Task: estimate the LAK with a full core hole on r2SCAN geometries result for an O atom (neighbours Ga at 1.85 Å (which has 4 O), Zn at 1.95 Å (4 O), Zn at 1.98 Å (4 O), Zn at 2.29 Å (5 O)) in amorphous Ga-Zn-O with Ga:Zn = 1:5 (pristine, quenched model 6, 1 eV broadening, energies calibrated against the measured ZnO peak) (remark: not checked against measurements; a learned potential made the glass).
Answer: O K-edge absorption intensity at the top of peak 1 of 3 (as a cross section) 1.09 Mb, maximum cross-section σ_max of O K-edge absorption peak 2 of 3 1.01 Mb and absolute height of the 3rd of 3 oxygen K-edge absorption peaks 0.45 Mb

Q: What does LAK with a full core hole on r2SCAN geometries give for the mean spectrum of 8 random O atoms in amorphous Ga-Zn-O with Ga:Zn = 1:1 (pristine, quenched model 8, 1 eV broadening, energies calibrated against the measured ZnO peak) (remark: not checked against measurements; a learned potential made the glass)?
A: The O K-edge peak absorption cross section (single peak) is 1.22 Mb.

Task: estimate the LAK with a full core hole on r2SCAN geometries result for an O atom (of a hydroxyl; neighbours In at 2.17 Å (which has 6 O), In at 2.17 Å (6 O); H at 0.973 Å; 0.97 Å from the defect) at interstitial H (charge +1; as a hydroxyl; nearest metals In at 2.4 Å, In at 2.6 Å, Ga at 2.9 Å, Ga at 3.0 Å and Zn at 3.2 Å) in InGaZnO4 (amorphous, low density, 5.24 g/cm³) (broadening width 1 eV, energies corrected to reproduce the experimental peak in ZnO) (remark: not checked against measurements; a learned potential made the glass).
Answer: O K-edge absorption intensity at the top of peak 1 of 2 (as a cross section) 1.69 Mb and maximum cross-section σ_max of O K-edge absorption peak 2 of 2 0.75 Mb

Task: estimate the LAK with a full core hole on r2SCAN geometries result for an O atom (of a hydroxyl; neighbours Ga at 1.90 Å (which has 4 O), Ga at 1.95 Å (5 O); H at 1.002 Å; 1.0 Å from the defect) at interstitial H (charge +1; as a hydroxyl; nearest metals Ga at 2.2 Å, Ga at 2.4 Å, Ga at 2.5 Å, In at 2.9 Å and Ga at 3.3 Å) in amorphous In-Ga-O with In:Ga = 1:2 (broadening width 1 eV, energies corrected to reproduce the experimental peak in ZnO) (remark: not checked against measurements; a learned potential made the glass).
Answer: O K-edge absorption intensity at the top of peak 1 of 2 (as a cross section) 1.20 Mb and maximum cross-section σ_max of O K-edge absorption peak 2 of 2 1.04 Mb

Q: What does r2SCAN with half a core hole give for an O atom (neighbours Ga at 1.78 Å (which has 4 O), Ga at 1.83 Å (5 O)) in Ga2O3 in the amorphous state (pristine, quenched model 7, 1 eV broadening, energies calibrated against the measured ZnO peak) (remark: not checked against measurements; a learned potential made the glass)?
A: The O K-edge absorption intensity at the top of peak 1 of 3 (as a cross section) is 1.14 Mb, the maximum cross-section σ_max of O K-edge absorption peak 2 of 3 is 1.11 Mb and the absolute height of the 3rd of 3 oxygen K-edge absorption peaks is 0.82 Mb.

Task: estimate the LAK with a full core hole on r2SCAN geometries result for an O atom (neighbours Ga at 1.85 Å (which has 4 O), Zn at 2.06 Å (4 O), In at 2.08 Å (5 O)) in amorphous oxide with a metal composition of In:Ga:Zn = 3:1:2 (pristine, quenched model 6, 1 eV broadening, energies calibrated against the measured ZnO peak) (remark: not checked against measurements; a learned potential made the glass).
Answer: O K-edge absorption intensity at the top of peak 1 of 2 (as a cross section) 1.10 Mb and maximum cross-section σ_max of O K-edge absorption peak 2 of 2 0.47 Mb

Task: estimate the r2SCAN with half a core hole result for an O atom (neighbours Ga at 1.93 Å (which has 3 O), In at 2.06 Å (5 O), In at 2.08 Å (4 O); 2.99 Å from the defect) at an O vacancy (charge 0; the missing O was bonded to 1 In, 1 Ga and 1 Zn; nearest metals Ga at 1.7 Å, Zn at 1.8 Å, Zn at 2.6 Å, In at 2.9 Å and Ga at 3.7 Å) in amorphous In-Ga-Zn oxide (In:Ga:Zn = 2:1:2) (1 eV broadening, energy scale calibrated to ZnO's measured peak) (remark: not checked against measurements; a learned potential made the glass).
Answer: O K-edge absorption intensity at the top of peak 1 of 2 (as a cross section) 1.07 Mb and maximum cross-section σ_max of O K-edge absorption peak 2 of 2 0.85 Mb

Q: What does r2SCAN with half a core hole give for an O atom (neighbours Ga at 1.83 Å (which has 4 O), Ga at 1.89 Å (5 O), In at 2.14 Å (5 O)) in amorphous In-Ga-O with In:Ga = 1:5 (pristine, quenched model 4, 1 eV broadening, energies calibrated against the measured ZnO peak) (remark: not checked against measurements; a learned potential made the glass)?
A: The O K-edge absorption intensity at the top of peak 1 of 3 (as a cross section) is 1.02 Mb, the maximum cross-section σ_max of O K-edge absorption peak 2 of 3 is 0.73 Mb and the absolute height of the 3rd of 3 oxygen K-edge absorption peaks is 0.74 Mb.